Computed values

When an O atom (bonded to 3 Ga; 3.81 Å from the defect) at interstitial H (charge +1; as a hydroxyl; nearest metals Ga at 2.3 Å, Ga at 2.4 Å, Ga at 2.7 Å, Ga at 2.9 Å and Ga at 3.0 Å) in amorphous ternary oxide containing gallium and zinc in a mole ratio of 5 to 1 is calculated with LAK on r2SCAN geometries (remark: such values missed their lab check; a learned potential made the glass), the C_Q(¹⁷O) is 6.22 MHz. We ran LAK on r2SCAN geometries on an O atom (bonded to 2 In and 2 Ga; 2.64 Å from the defect) at an O vacancy holding two H (charge +2; as one H on metal and a hydroxyl; the missing O was bonded to 2 In and 2 Ga; nearest metals Ga at 1.9 Å, Ga at 2.4 Å, In at 2.5 Å, In at 3.0 Å and In at 3.4 Å) in amorphous InGaZnO_x (In/Ga/Zn molar ratio 2/3/1) (remark: such values missed their lab check; a learned potential made the glass) and found that its C_Q(¹⁷O) is -2.76 MHz. We ran r2SCAN with semicore states on an O atom (bonded to 4 Ga at 1.90 to 2.13 Å) in amorphous In-Ga oxide (In:Ga = 1:5) (defect-free, quenched sample 5) (remark: such values missed their lab check; a learned potential made the glass) and found that its C_Q(¹⁷O) is -2.81 MHz. When an O atom (bonded to 1 Ga and 3 Zn; 3.53 Å from the defect) at an O vacancy holding two H (charge +2; as one H on metal and a hydroxyl; the missing O was bonded to 1 Ga and 3 Zn; nearest metals Zn at 1.7 Å, Zn at 2.0 Å, Zn at 2.9 Å, Ga at 3.0 Å and Zn at 3.1 Å) in amorphous ternary oxide containing gallium and zinc in a mole ratio of 1 to 2 is calculated with HSE06 on r2SCAN geometries (remark: such values missed their lab check; a learned potential made the glass; includes a lasting rearrangement of the glass; the sign means little, as η is near 1), the C_Q(¹⁷O) is -2.04 MHz. We ran LAK on r2SCAN geometries on an O atom (bonded to 2 Ga and 1 Zn; 3.25 Å from the defect) at an O vacancy holding two H (charge 0; as two H on metals; the missing O was bonded to 2 Ga and 1 Zn; nearest metals Ga at 1.8 Å, Ga at 2.1 Å, Zn at 2.1 Å, Ga at 3.5 Å and Zn at 3.7 Å) in amorphous ternary oxide containing gallium and zinc in a mole ratio of 1 to 1 (remark: such values missed their lab check; a learned potential made the glass) and found that its C_Q(¹⁷O) is 4.68 MHz. When an O atom (neighbours Ga at 1.91 Å (which has 4 O), Ga at 1.92 Å (5 O), Ga at 2.02 Å (5 O), Zn at 2.04 Å (3 O); 2.34 Å from the defect) at an O vacancy holding two H (charge 0; as two H on metals; the missing O was bonded to 1 In, 1 Ga and 2 Zn; nearest metals Zn at 1.9 Å, Zn at 2.0 Å, In at 2.2 Å, Ga at 2.3 Å and Ga at 3.6 Å) in amorphous InGaZnO_x (In/Ga/Zn molar ratio 1/4/1) is calculated with LAK on r2SCAN geometries (remark: such values missed their lab check; a learned potential made the glass; includes a lasting rearrangement of the glass), the C_Q(¹⁷O) is 1.09 MHz and the quadrupole asymmetry parameter η is 0.38. We ran HSE06 on r2SCAN geometries on an O atom (bonded to 1 In and 3 Zn; 3.68 Å from the defect) at an O vacancy holding two H (charge 0; as two H on metals; the missing O was bonded to 1 In and 3 Zn; nearest metals Zn at 1.9 Å, Zn at 2.0 Å, In at 2.1 Å, Zn at 2.7 Å and Zn at 2.9 Å) in amorphous In-Zn oxide (In:Zn = 1:2) (remark: such values missed their lab check; a learned potential made the glass; the sign means little, as η is near 1) and found that its C_Q(¹⁷O) is 2.93 MHz. We ran LAK on r2SCAN geometries on an O atom (bonded to 1 In, 2 Ga and 1 Zn at 1.89 to 2.53 Å) in amorphous In-Ga-Zn oxide (In:Ga:Zn = 2:1:3) (defect-free, quenched sample 6) (remark: such values missed their lab check; a learned potential made the glass) and found that its C_Q(¹⁷O) is -4.06 MHz. When an O atom (bonded to 1 Ga and 2 Zn; 3.82 Å from the defect) at an O vacancy (charge +2; the missing O was bonded to 4 Zn; nearest metals Zn at 2.2 Å, Zn at 2.5 Å, Zn at 2.6 Å, Ga at 3.3 Å and Ga at 3.6 Å) in amorphous InGaZnO_x (In/Ga/Zn molar ratio 1/1/2) is calculated with LAK on r2SCAN geometries (remark: such values missed their lab check; a learned potential made the glass), the C_Q(¹⁷O) is 3.24 MHz. We ran LAK on r2SCAN geometries on an O atom (bonded to 1 In and 3 Ga; 3.88 Å from the defect) at interstitial H (charge -1; as H on metal; nearest metals In at 1.8 Å, Ga at 1.9 Å, Ga at 2.6 Å, In at 2.7 Å and Ga at 3.2 Å) in amorphous ternary oxide containing indium and gallium in a mole ratio of 1 to 2 (remark: such values missed their lab check; a learned potential made the glass; usually not the lowest form at this charge) and found that its C_Q(¹⁷O) is 2.15 MHz. When an O atom (bonded to 3 In and 2 Zn; 3.07 Å from the defect) at an O vacancy (charge +2; the missing O was bonded to 3 In and 1 Zn; nearest metals Zn at 2.0 Å, In at 2.4 Å, In at 2.5 Å, In at 2.6 Å and In at 3.3 Å) in amorphous ternary oxide containing indium and zinc in a mole ratio of 2 to 1 is calculated with HSE06 on r2SCAN geometries (remark: such values missed their lab check; a learned potential made the glass), the C_Q(¹⁷O) is -2.68 MHz. When an O atom (bonded to 3 Ga; 2.80 Å from the defect) at an O vacancy (charge 0; the missing O was bonded to 2 Ga and 1 Zn; nearest metals Ga at 1.4 Å, Ga at 1.5 Å, Zn at 2.1 Å, Zn at 3.1 Å and Ga at 3.1 Å) in amorphous Ga-Zn oxide (Ga:Zn = 2:1) is calculated with r2SCAN meta-GGA (remark: such values missed their lab check; a learned potential made the glass), the C_Q(¹⁷O) is 5.63 MHz and the quadrupole asymmetry parameter η is 0.33. We ran r2SCAN with semicore states on an O atom (bonded to 1 In and 2 Ga at 1.85 to 2.18 Å) in amorphous ternary oxide containing indium and gallium in a mole ratio of 3 to 1 (quenched sample no. 7, free of defects) (remark: such values missed their lab check; a learned potential made the glass) and found that its C_Q(¹⁷O) is -5.17 MHz. We ran LAK on r2SCAN geometries on an O atom (bonded to 3 In and 1 Ga at 1.96 to 2.32 Å) in amorphous In-Ga oxide (In:Ga = 2:1) (defect-free, quenched sample 7) (remark: such values missed their lab check; a learned potential made the glass) and found that its C_Q(¹⁷O) is -2.66 MHz. We ran LAK on r2SCAN geometries on an O atom (bonded to 2 In and 1 Ga; 3.30 Å from the defect) at interstitial H (charge +1; as a hydroxyl; nearest metals Ga at 2.5 Å, In at 2.7 Å, In at 2.7 Å, Ga at 2.8 Å and In at 3.1 Å) in amorphous In-Ga oxide (In:Ga = 1:1) (remark: such values missed their lab check; a learned potential made the glass) and found that its C_Q(¹⁷O) is 5.01 MHz. We ran r2SCAN meta-GGA on an O atom (bonded to 4 In; 3.44 Å from the defect) at interstitial H (charge -1; as H on metal; nearest metals In at 2.0 Å, In at 2.1 Å, In at 2.4 Å, In at 2.8 Å and In at 3.3 Å) in amorphous-phase In2O3 (remark: such values missed their lab check; a learned potential made the glass; usually not the lowest form at this charge) and found that its C_Q(¹⁷O) is -2.09 MHz and its quadrupole asymmetry parameter η is 0.49.